Computed values

We ran DFT-PBEsol on Pb substituting for Na in KNa2BN2 (space group I4/mmm) (1 in 10) and found that its net magnetic moment of the simulation cell (spin only) is 0.924 μB and its largest local spin magnetic moment μ_spin is 0.184 μB.

We ran PBE+D3 on Ga(Ge) in cristobalite-type germanium oxide (space group #92) (doped with 12.5% gallium) and found that its net magnetic moment of the simulation cell (spin only) is 1 μB and its largest local spin magnetic moment μ_spin is 0.186 μB.

We ran DFT-PBE on a neutral Ti-on-Sr antisite (site 1 of 2) in BaSr2Ti2SnO9 (space group P3m1) (30-atom cell) (remark: doubtful: the moment doesn't fit the electron count, so bands are partly filled on this k-mesh) and found that its net magnetic moment of the simulation cell (spin only) is 1.5 μB and its largest local spin magnetic moment μ_spin is 0.728 μB.

When neutral F(i) in yttrium orthoniobate (YNbO4) (space group #13) (24-atom host supercell) is calculated with DFT-PBEsol (remark: doubtful: the moment doesn't fit the electron count, so bands are partly filled on this k-mesh), the net magnetic moment of the simulation cell (spin only) is 0.783 μB and the largest local spin magnetic moment μ_spin is 0.126 μB.

When neutral v(O) (site 1 of 8) in sodium trivanadate (NaV3O8) (space group #11) (48-atom host supercell) is calculated with RPBE, the net magnetic moment of the simulation cell (spin only) is 2 μB and the largest local spin magnetic moment μ_spin is 0.482 μB.

When neutral V(Si) (site 2 of 4) in SnSi4C5 (space group #156) (30-atom host supercell) is calculated with DFT-r2SCAN (remark: doubtful: the moment doesn't fit the electron count, so bands are partly filled on this k-mesh), the net magnetic moment of the simulation cell (spin only) is 2.84 μB and the largest local spin magnetic moment μ_spin is 0.234 μB.

We ran DFT (LDA) on neutral In(Sb) in In4P2AsSb (space group #38) (32-atom host supercell) (remark: doubtful) and found that its net magnetic moment of the simulation cell (spin only) is 0.273 μB and its largest local spin magnetic moment μ_spin is 0.056 μB.

We ran PBE+D3 on neutral V(Ga) in AlGaO3 (space group #155) (40-atom host supercell) and found that its net magnetic moment of the simulation cell (spin only) is 3 μB and its largest local spin magnetic moment μ_spin is 0.514 μB.